Computed values

WC-type MoN (P-6m2)
functional: optB88-vdW
density of states within about 0.2 eV of the Fermi level: 0.577 states/eV per atom
mean Fermi velocity: 5.983 10⁵ m/s

WMoN2 (P-3m1), +3.6% biaxial strain in the (0001) plane, other dimensions held
functional: DFT-PBE
density of states within about 0.2 eV of the Fermi level: 0.470 states/eV per atom
mean Fermi velocity: 6.832 10⁵ m/s

IrNiGeSi (Pm)
functional: DFT-PBE
density of states within about 0.2 eV of the Fermi level: 0.297 states/eV per atom

CoNiGeSi (Pmmm), at 6 GPa
functional: DFT-PBE
density of states within about 0.2 eV of the Fermi level: 0.563 states/eV per atom
mean Fermi velocity: 4.686 10⁵ m/s

SbVC2 (P63mc)
functional: r2SCAN+rVV10
density of states within about 0.2 eV of the Fermi level: 0.557 states/eV per atom

InBi (P4/nmm), -2.4% uniaxial strain along [001]
functional: DFT-PBE
remark: doubtful
density of states within about 0.2 eV of the Fermi level: 0.321 states/eV per atom

AgBiGe₂P₄ (I-4), (001) biaxial strain, ε = -1%
functional: DFT-PBE
density of states within about 0.2 eV of the Fermi level: 0.129 states/eV per atom
energy relative to the unstrained cell: 0.938 meV/atom
mean in-plane stress, positive in tension: -0.612 GPa

TiNBr (Cmmm), at 6 gigapascals
functional: DFT-PBEsol
density of states within about 0.2 eV of the Fermi level: 0.264 states/eV per atom

Fe₅Co₂ (Fmmm), (001) biaxial strain, ε = +1.6%
functional: DFT-r2SCAN
density of states within about 0.2 eV of the Fermi level: 0.419 states/eV per atom
spin polarisation near the Fermi level: -40.41 %
largest spin moment on one atom: 2.706 μB

rock-salt HfN
functional: AM05
density of states within about 0.2 eV of the Fermi level: 0.293 states/eV per atom
mean Fermi velocity: 11.30 10⁵ m/s

VNbO₄ (Cmmm)
functional: DFT-PBEsol
density of states within about 0.2 eV of the Fermi level: 0.565 states/eV per atom
spin polarisation near the Fermi level: 82.54 %
largest spin moment on one atom: 1.482 μB
energy relative to the Pc structure: 17.35 meV/atom

MoRu (P-6m2), uniaxial [11-20] strain of +1%
functional: DFT-PBEsol
density of states within about 0.2 eV of the Fermi level: 0.914 states/eV per atom
mean Fermi velocity: 4.995 10⁵ m/s
energy relative to the unstrained cell: 1.285 meV/atom
uniaxial stress, positive in tension: 2.820 GPa

MnFe2Pd3 (P2/m)
functional: DFT-PBEsol
density of states within about 0.2 eV of the Fermi level: 0.641 states/eV per atom
spin polarisation near the Fermi level: -53.05 %
largest spin moment on one atom: 3.744 μB

Nb₂W₃C₂N₃ (Pm)
functional: revPBE
density of states within about 0.2 eV of the Fermi level: 0.179 states/eV per atom

Ba₂HfRuO₆ (P4/mmm)
functional: DFT-PBEsol
remark: not the ground state
density of states within about 0.2 eV of the Fermi level: 0.392 states/eV per atom
spin polarisation near the Fermi level: 7.54 %
largest spin moment on one atom: 0.934 μB

MnFe6Pt (P4/mmm), -1% uniaxial strain along [110]
functional: DFT-PBEsol
density of states within about 0.2 eV of the Fermi level: 1.104 states/eV per atom
spin polarisation near the Fermi level: 16.94 %
largest spin moment on one atom: 2.390 μB
energy relative to the unstrained cell: 0.682 meV/atom
uniaxial stress, positive in tension: -1.571 GPa

PdTe₂ (P-3m1)
functional: WC
density of states within about 0.2 eV of the Fermi level: 0.494 states/eV per atom

TaNb₄N₅ (C2/m)
functional: DFT-r2SCAN
density of states within about 0.2 eV of the Fermi level: 0.339 states/eV per atom

L12 Mg₃Sn
functional: LDA (VWN)
density of states within about 0.2 eV of the Fermi level: 0.402 states/eV per atom
mean Fermi velocity: 9.557 10⁵ m/s

TlH (Fm-3m)
functional: revPBE
density of states within about 0.2 eV of the Fermi level: 0.237 states/eV per atom
mean Fermi velocity: 11.29 10⁵ m/s

Ru₃Sb₄ (C2/m), uniaxial [010] strain of +1.5%
functional: DFT-PBE
density of states within about 0.2 eV of the Fermi level: 0.579 states/eV per atom

TaVSe₅ (I4mm), at 6 gigapascals
functional: DFT-r2SCAN
density of states within about 0.2 eV of the Fermi level: 0.539 states/eV per atom

W2ZrTiN4 (Pmm2)
functional: DFT-PBEsol
density of states within about 0.2 eV of the Fermi level: 0.480 states/eV per atom

γ-TiH (P4₂/mmc)
functional: DFT-PBEsol
density of states within about 0.2 eV of the Fermi level: 0.576 states/eV per atom
mean Fermi velocity: 2.476 10⁵ m/s